DFT results

Crystal & Symmetry & System & Functional & Electronic DOS in a window of about ±0.4 eV centered on the Fermi energy [states/eV per atom] & Strain energy per atom [meV per atom] & Uniaxial stress σ (positive in tension) [GPa] \\
\hline
orthorhombic CuCo$_{6}$Ti$_{5}$ & Immm & +3% uniaxial deformation along [001], cell otherwise fixed & GGA-PBEsol & 0.956 & 9.057 & 7.568 \\